Computed values

* monoclinic ordered Ga0.125Al0.875N in Cm, monoclinic, Li_Al defect, alloy with ordered site occupancy, 2a crystallographic site with 4 adjacent nitrogen atoms, 1.90 Å away on average: r²SCAN with HSE06 band edges (remark: a lower state may be missing; a further charge may be stable) lowest stable charge state -2 e
* wurtzite ZnO in P63mc, Mo on Zn's site, net spin 1 μB at charge +3 and 2 μB at charge +2: DD-r²SCAN (remark: such values missed their lab check) lattice relaxation energy in charge state +3, starting from the relaxed structure of charge state +2 1.04 eV, SHR in charge state +3, from the geometry of charge state +2 29, effective vibrational quantum ħΩ at charge +3 along the generalized coordinate Q between charge states +3 and +2 32 meV, lattice relaxation energy in charge state +2, starting from the relaxed structure of charge state +3 1.11 eV, SHR in charge state +2, from the geometry of charge state +3 30, effective vibrational quantum ħΩ at charge +2 along the generalized coordinate Q between charge states +3 and +2 33 meV
* 4H-SiC in P63mc, C on Si's site next to Cl on C's site, on the hexagonal site of C and the quasi-cubic site of Si, net spin 0 μB at charge +3 and 1 μB at charge +2, in a metastable form at charge +2: r²SCAN + one-dimensional multiphonon theory with HSE06 coupling (remark: from an extrapolated curve; other routes probably dominate; such values missed their lab check badly, and real capture can be far faster) direct multiphonon electron capture cross-section at 300 K, charge state +3 3.7e-24 cm²
* the reactant complex of the gas-phase protolysis Pt(CH3)2(cod) + CH3CH2OH → Pt(CH3CH2O)(CH3)(cod) + CH4, singlet; cod: 1,5-cyclooctadiene: ωB97X-D3(BJ) scissile Pt–C bond distance 2.06 Å, Mayer bond order (MBO) of the Pt–C bond cleaved during the reaction 0.97, scissile H–O bond distance 0.97 Å, Mayer bond order (MBO) of the H–O bond cleaved during the reaction 0.85, d(Pt–O) for the bond formed by the reaction 3.36 Å, bond order (Mayer) of the Pt–O bond formed on going from reactants to products 0.07